DFT results

| crystal | symmetry | case | method | remark | result |
|---|---|---|---|---|---|
| monoclinic AgTaO3 | C2/m, #12 | +1.6% biaxial strain in the (010) plane, other dimensions held | HSE06 | - | calculated E_gap 3.20 eV |
| orthorhombic Ga3PSb2 | Pmm2, #25 | - | PBEsol | - | mean atomic volume 25.5 Å3/atom |
| AgCuCdSnSeS3 | P1 | +3% biaxial strain in the (010) plane | HSE06 | - | calculated E_gap 1.00 eV |
| SrIr3Ga2 | P6/mmm | - | HSE06 | - | mean atomic volume 17.7 Å3/atom |
| LuZr3N4 | Pm-3m | - | PET-OMAD-S (machine-learned potential) | - | mean atomic volume 11.9 Å3/atom |
| rhombohedral GaNH2 | R3m, #160 | - | RS-DDH | - | calculated minimum vertical band gap 5.639 eV |
| zinc blende GeC | - | - | PBEsol+SOC | doubtful: it includes the strain energy of another functional's geometry | total-energy difference E − E_R3m -0.06 meV atom⁻¹ |
| CoIn4 | Ccce | on the lattice of CoSn4 | PBEsol | - | mean density of states in a window of roughly ±0.4 eV centred on E_F 0.806 states/eV per atom; highest Gamma-point phonon wavenumber of the calculated cell 209.1 cm-1 |
| trigonal GaB2NP2 | P3m1, #156 | - | HSEsol | - | calculated E_gap 1.88 eV |
| Na3InI3Cl3 | P1 | - | r2SCAN | - | mean atomic volume 31.4 Å3/atom |
| VPd3 | R-3m | - | PBEsol+SOC | - | calculated E_gap 0.00 eV |
| CsKRb2Li4Te4 | I4mm | - | r2SCAN | - | mean atomic volume 32.8 Å3/atom |
| tetragonal NaLiTeO4 | I-4, #82 | +0.8% uniaxial strain along [110] | B3LYP | - | lowest zone-centre optic mode frequency (negative when imaginary) 143.7 cm-1 |
| rhombohedral CdHfN2 | R-3m, #166 | on the lattice of MgHfN2 | SevenNet-l3i5 (machine-learned potential) | without LO-TO splitting | maximum zone-center phonon frequency (no LO-TO splitting) 704 cm-1 |
| orthorhombic ordered YZn2Al1.5Ga0.5 | C222, #21 | - | MACE-MPA-0 (machine-learned potential) | - | Voigt–Reuss–Hill shear modulus 49.90 GPa; Hill-averaged Young's modulus 125.5 GPa; highest Gamma-point phonon wavenumber of the calculated cell 285.9 cm-1; energy relative to the composition-weighted average of YZn2Ga2 and YZn2Al2 in their I4/mmm forms 0.270 meV atom⁻¹; Poisson's ratio (Voigt–Reuss–Hill average) 0.258; polycrystalline longitudinal sound velocity 5.381 km s⁻¹ |
| trigonal ZnIr2Sn2 | P-3m1, #164 | - | HSE06 | - | E_form -0.31 eV/atom |